Simulation summary

| formula | symmetry | system | functional | remark | result |
|---|---|---|---|---|---|
| monoclinic Cs4Ca4AsPSb2 | #5 | - | PET-OMat-S+D3(BJ) (machine-learned potential) | - | volume per atom 39 A^3/atom |
| monoclinic K2AlGaS4 | #5 | - | PBEsol | doubtful | m_h* (harmonic average over directions) 2.385 m0 |
| SnSiGeO6 | P1 | +1.6% biaxial strain in the (010) plane | PBEsol | - | electron effective mass m* 0.47 m0 |
| tetragonal Y2O2Te (yttrium oxytelluride) | #139 | (110) biaxial strain, ε = -1% | r2SCAN | - | out-of-plane strain normal to (110) 0.525 % |
| hexagonal BaSb | #187 | - | LDA | - | ΔE_f -1.0 eV/atom |
| C4H10N4O2 | P21/c | +3.6% shear strain between [010] and [001] | r2SCAN+D3(BJ) | - | computed E_g^dir 4.795 eV |
| Pd2PtHg2O8 | C2/m | - | MACE-MPA-0 (machine-learned potential) | without LO-TO splitting | highest phonon wavenumber at q = 0 (without LO–TO splitting) 539 cm⁻¹ |
| VTaGe | I4/mmm | - | MS2 | - | electronic density of states near the Fermi level (within about 0.2 eV) 0.763 states/eV per atom |
| C20Br14N4 | P-1 | at 3 GPa | HSE12 | - | computed E_g^dir 2.197 eV |
| trigonal Ni7PtSn8 | #164 | - | r2SCAN | - | volume per atom 17 A^3/atom |
| hexagonal SiS2 (silicon(IV) sulfide) | #182 | - | r2SCAN | - | m_h* (harmonic average over directions) 0.829 m0 |
| trigonal Yb2O2Se (ytterbium oxide selenide) | #164 | under 3 GPa | r2SCAN-L | 4f levels left out | m_h* (harmonic average over directions) 0.644 m0 |